According to DFT-r2SCAN, TcVB₂ (Amm2, no. 38) has a magnetic moment per atom of 0.00 μB/atom.
According to DFT-r2SCAN, Be₂EuBaSi₂ (P-3m1, no. 164) has a magnetic moment per atom of 0.00 μB/atom.
At the HSEsol level, InK₃P₂ (Ibam, no. 72) shows a magnetic moment per atom of 0.00 μB/atom.
According to DFT-r2SCAN, AlPdTi (P-62m, no. 189) has a magnetic moment per atom of 0.07 μB/atom.
At the r2SCAN+rVV10 level, RuKI₃ (P6₃/mmc, no. 194) shows a magnetic moment per atom of 0.00 μB/atom.
At the r2SCAN+rVV10 level, Sc₂ClF₅ (Amm2, no. 38) shows a magnetic moment per atom of 0.00 μB/atom.
According to HSEsol, CdMgS₂ (Pmc2₁, no. 26) has a magnetic moment per atom of 0.00 μB/atom.
According to r2SCAN+rVV10, BeLiKTe₂ (I-4m2, no. 119) has a magnetic moment per atom of 0.00 μB/atom.
At the DFT-r2SCAN level, glaserite-type V₂LuK₃O₈ shows a magnetic moment per atom of 0.00 μB/atom.
At the r2SCAN+U level, V₂RuFe₃O₁₂ (Cc, no. 9) shows a magnetic moment per atom of 0.11 μB/atom.
At the r2SCAN+U level, Cr₂La₂O₅ (P4₂/m, no. 84) shows a magnetic moment per atom of 0.00 μB/atom.
At the DFT-r2SCAN level, AlSbO4 (Pnc2) shows a magnetic moment per atom of 0.00 μB/atom.
According to DFT-r2SCAN, Ni₃S₂ (P3₂21, no. 154) has a magnetic moment per atom of 0.00 μB/atom.
At the r2SCAN+rVV10 level, Te₂Se (P1, no. 1) shows a magnetic moment per atom of 0.00 μB/atom.
According to DFT-r2SCAN, NiSiP (P2₁3, no. 198) has a magnetic moment per atom of 0.00 μB/atom.
At the DFT-r2SCAN level, CuAgK₂F₆ (P2₁/m, no. 11) shows a magnetic moment per atom of 0.11 μB/atom.
At the DFT-r2SCAN level, PtSrSi (P6₃/mmc, no. 194) shows a magnetic moment per atom of 0.00 μB/atom.
At the DFT (LDA) level, Cu₂Cs₃Br₅ (P2₁/m, no. 11) shows a magnetic moment per atom of 0.00 μB/atom.
According to r2SCANh, LuTlO₂ (R-3m, no. 166) has a magnetic moment per atom of 0.00 μB/atom.
At the DFT-r2SCAN level, FeMnRbS₃ (C222₁, no. 20) shows a magnetic moment per atom of 0.00 μB/atom.
According to DFT-r2SCAN, marcasite RuP₂ has a magnetic moment per atom of 0.00 μB/atom.
At the DFT-r2SCAN level, CoLi₅O₄ (Pmmn, no. 59) shows a magnetic moment per atom of 0.00 μB/atom.
At the DFT-r2SCAN level, PaGdBa₂O₆ (Fm-3m, no. 225) (remark: the magnetic order is undecided) shows a magnetic moment per atom of 0.70 μB/atom.
According to DFT-r2SCAN, 2H-NbS2 (P63/mmc) has a magnetic moment per atom of 0.00 μB/atom.
According to r2SCAN+D4, PSCl₃ (R3m, no. 160) has a magnetic moment per atom of 0.00 μB/atom.
According to DFT-PBEsol, AlAuLa (Pnma, no. 62) has a magnetic moment per atom of 0.00 μB/atom.
At the DFT-r2SCAN level, CrKCsI₄ (P4₂/mmc, no. 131) shows a magnetic moment per atom of 0.00 μB/atom.
At the DFT-PBE level, Rb2CuMoF6 (Fm-3m) shows a magnetic moment per atom of 0.00 μB/atom.
At the DFT-r2SCAN level, FeF₄ (P2₁/c, no. 14) shows a magnetic moment per atom of 0.00 μB/atom.
At the DFT-r2SCAN level, Os₂HfSi₂ (I4/mmm, no. 139) shows a magnetic moment per atom of 0.00 μB/atom.
According to DFT-r2SCAN, BiInCs₂ (Ibca, no. 73) has a magnetic moment per atom of 0.00 μB/atom.
At the DFT-PBE level, VCrF₅ (C2/c, no. 15) shows a magnetic moment per atom of 0.00 μB/atom. When VCrF5 (C2/c) is measured, the saturation moment per atom is 0.123 μB.